Computed values

1. (110) Heusler Ni₂MnSn surface, t_film = 8.6 Å: DFT-PBE average nearest-neighbor distance 2.543 Å, film thickness (nucleus to nucleus) 7.036 Å, min. internuclear distance 2.491 Å
2. (10-10) 4H-silicon carbide surface, 10.7 Å thick hydrogen-passivated film: HSE06@PBE calculated VBM–CBM gap 3.57 eV [experimental value: bulk SiC (4H, P63mc): band gap = 3.3 eV]